{"formula": "a-SiO2 with an OH site density of 4.1 sites/nm²", "case": "reaction Mo(CO)6 → Mo(CO)5* + CO at a full inhibitor layer of (dimethylamino)dimethyl(octyl)silane (bound by SiMe2(nOct)(NMe2) + H* → SiC10H23* + C2H7N; 2.8 per nm²), 1.45 nm² cell, gas at 10 Pa", "xc": "transition-state theory on r²SCAN+rVV10", "remark": "not checked against measurements; a higher saddle may lie on the way; an unconfirmed saddle; one patch of a glass that a learned potential made; the slab has a lower form; with estimated vibrations", "Arrhenius activation energy of the reaction from the adsorbed state (250 °C) [eV]": 2.83, "log10 of the prefactor of the reaction from the adsorbed state in s⁻¹ (250 °C)": 12.1, "log10 of the rate constant of the reaction from the adsorbed state in s⁻¹ (250 °C)": -15.2, "log10 of the reverse rate constant in s⁻¹ (250 °C)": 11.0, "log10 of the reaction probability per collision (250 °C)": -25.3}
{"formula": "clean Mo(110)", "case": "reaction C9H13O3Si* + H2 → SiPh(OMe)3 + H* at a full inhibitor layer of trimethoxy(phenyl)silane (bound by SiPh(OMe)3 → SiC9H13O3* + ½ H2; 1.3 per nm²), 1.54 nm² cell, gas at 10 Pa", "xc": "transition-state theory on optB88-vdW//r²SCAN+rVV10", "remark": "r2SCAN+rVV10 missed its lab check on layers' densities and losses; a barrierless path may exist", "Arrhenius activation energy of the reaction from the adsorbed state (250 °C) [eV]": 0.31, "log10 of the rate constant of the reaction from the adsorbed state in s⁻¹ (250 °C)": 9.2, "log10 of the reverse rate constant in s⁻¹ (250 °C)": 4.7, "log10 of the reaction probability per collision (250 °C)": -21.0}